DFT results

At the r2SCAN level, Pd at the Σ11 (332)[1-10] symmetric tilt grain boundary in bcc Mo (substituting for Mo 2.5 Å from the boundary plane, one solute atom per 0.93 nm²) (remark: this method missed its lab check) shows an energy of the segregated solute minus that of the solute on a substitutional site in bulk Mo of -0.87 eV.
At the r2SCAN level, Pd segregant at the coincidence interface between Mo(110) and β-Si3N4(0001) (most open Mo site, solute density 1/1.05 nm⁻², coincidence cell 15:2, twist 19.5°, ε(Si3N4) = 3.6%, 1.5%) (remark: not checked against measurements; an idealized interface, with no sites tried inside the Si3N4) shows an energy of the segregated solute minus that of the solute on a substitutional site in bulk Mo of -1.03 eV.
At the r2SCAN level, Ga segregant at the Ti-terminated Mo(110)/TiN(111) coincidence interface (most open Mo site, solute density 1/0.98 nm⁻², coincidence cell 14:13, twist 0.8°, ε(TiN) = 0.2%, -2.7%) (remark: not checked against measurements; an idealized interface, with no sites tried inside the TiN) shows an energy of the segregated solute minus that of the solute on a substitutional site in bulk Mo of -0.27 eV.